First-principles data

tetragonal La9AlSn2 in P4/mmm was studied in r²SCAN, where its shear modulus equals 24.2 GPa, its modulus of elasticity equals 60.7 GPa, its Poisson's ratio ν equals 0.25, its mass density equals 6.59 g/cm3, its bulk modulus (K) equals 41.2 GPa and its A_U equals 0.33.